DFT results

When Zn2PtO4 in P2/c is calculated with r²SCAN (on a learned potential's structures, which DFT didn't relax again where its forces were small, with any size correction from that potential's own relaxations) (remark: here with no correction for the supercell's size), the Em(V_O) along the lowest-barrier path is 1.76 eV. When Sc6IrO12 in R-3 is calculated with r²SCAN (on a learned potential's structures, which DFT didn't relax again where its forces were small, with any size correction from that potential's own relaxations) (remark: here with no correction for the supercell's size), the Em(V_O) along the lowest-barrier path is 1.07 eV. We ran r²SCAN+U (on a learned potential's structures, which DFT didn't relax again where its forces were small, with any size correction from that potential's own relaxations) on Mg4FeO5 in Cm (ion: O, by: vacancy, directions: 1) (remark: here with no correction for the supercell's size) and found that its Em(V_O) along the lowest-barrier path is 3.92 eV. When Mg3NiO4 in Cmcm (ion: O, by: vacancy, directions: 1) is calculated with r²SCAN+U (on a learned potential's structures, which DFT didn't relax again where its forces were small, with any size correction from that potential's own relaxations), the Em(V_O) along the lowest-barrier path is 1.51 eV.